We ran transition-state theory on r²SCAN+rVV10 on the reaction O-H* + Ru(EtCp)(dmpd) → O-Ru(EtCp)* + Hdmpd (Ru(EtCp)(dmpd) = (2,4-dimethylpentadienyl)(ethylcyclopentadienyl)ruthenium) at a full inhibitor layer of bis(dimethylamino)dimethylsilane (bound by SiMe2(NMe2)2 + H* → SiC4H12N* + C2H7N; 0.7 per nm²) on methylated amorphous SiO2 (a model of SiOCH), with 2.8 Si-CH3 and 1.4 OH per nm² (1.45 nm² cell, gas at 10 Pa) (remark: not checked against measurements; from a constrained structure, not a true saddle; one patch of a glass that a learned potential made; the slab may have a lower form; the top may be a constrained point on the way into the layer; with estimated vibrations) and found that its log10 of the net rate per site in s⁻¹ at 150 °C, ignoring competing reactions is -17.4, its log10 of the net rate per site in s⁻¹ at 250 °C, ignoring competing reactions is -13.3 and its log10 of the net rate per site in s⁻¹ at 350 °C, ignoring competing reactions is -11.0.
When SiHCl3(ads) → SiCl3(ads) + H(ads) on MoSi2(112) (tetragonal, Si termination, O precoverage 12.1 nm⁻²) (in-plane cell area 1.24 nm²) is calculated with rev-vdW-DF2 (remark: this method missed its lab check on clean surfaces' barriers; the layer has a lower arrangement that the search missed; the surface itself rearranges; may include a further rebuilding of the surface; only an estimate, as no saddle converged; it binds differently on the clean surface), the ΔETS relative to the clean surface (gas-phase reference for both) is 0.30 eV.
We ran PBEsol ΔSCF on r²SCAN+rVV10 geometries on a C atom (in C6H18HfN3; bonded to 3 H and N; one of 6 alike) of the adsorbed product of the step Hf(NMe2)4 → Hf(NMe2)3* + NMe2* on bare wurtzite ZnO(10-10) (coverage 0.75 per nm²) (remark: not checked against measurements; the product may have lower forms) and found that its C 1s core-level shift with respect to C bound to 3 H and N in gas-phase Hf(NMe2)4 is -0.17 eV.
When NH2 on the 2×1 reconstructed Ge(100) surface terminated by one Cl per dimer atom (molecular adsorbate, areal density 0.78 nm⁻²) is calculated with ωB97M-V//r²SCAN+rVV10 (remark: not checked against measurements; at best metastable, as a reacted form is lower in r2SCAN+rVV10; a bond of the surface opens), the binding energy to the surface (negative if bound) is -1.76 eV.
We ran PBE0-D3(BJ)//ωB97X-D3(BJ) on the gas-phase dissociation WO2(NMe2) → WO(NMe2) + O (remark: not checked against measurements) and found that its bond dissociation energy at 0 K is 7.35 eV.
When the reaction NH* → H* + N* on Sc/Si-terminated ScSi(010) (axes c < a < b) is calculated with rev-vdW-DF2 (remark: not checked against measurements; the program warned about an electronic state), the surface reaction energy ΔE, each adsorbate in its own cell is 0.07 eV.
When bis(cyclopentadienyl)dihydridomolybdenum adsorbed on a full inhibitor layer of acetylacetone (enol) (bound by Hacac → C5H7O2* + ½ H2; 3.4 per nm²) on bare TiN(100) (1.78 nm² cell) is calculated with rev-vdW-DF2//r²SCAN+rVV10 (remark: not checked against measurements), the E_ads of the molecule (negative = bound) is -0.50 eV.
We ran LAK on r²SCAN geometries on an O atom (bonded to 1 In and 2 Ga; 3.39 Å from the defect) at interstitial H (charge +1; as a hydroxyl; nearest metals In at 2.4 Å, Ga at 2.5 Å, Ga at 2.6 Å, Ga at 2.8 Å and Ga at 3.0 Å) in non-crystalline In–Ga–Zn oxide with [In]:[Ga]:[Zn] = 1:4:1 (remark: such values missed their lab check; a learned potential made the glass) and found that its C_Q (e²qQ/h) of ¹⁷O is 6.01 MHz.